Calculated properties

HSE06 hybrid DFT predicts that the (110) surface of Sr2MgZn (Fm-3m) (8.4 Å film) (remark: doubtful) has a density of states within about 0.2 eV of the Fermi level of 0.893 states/eV per atom.
r2SCAN meta-GGA gives a (10-10)-oriented film of NiGe (about 10 Å thick, with Pd for the outermost Ni) a density of states within about 0.2 eV of the Fermi level of 0.526 states/eV per atom.
DFT (PBEsol) gives the (1 1 0) surface of TiPdZn2 (F-43m) (4.3 Å film) (remark: doubtful) a density of states within about 0.2 eV of the Fermi level of 0.979 states/eV per atom.
DFT (PBEsol) gives the (1 0 0) surface of TiAgAl2 (I-4m2) (7.8 Å film) a density of states within about 0.2 eV of the Fermi level of 1.008 states/eV per atom.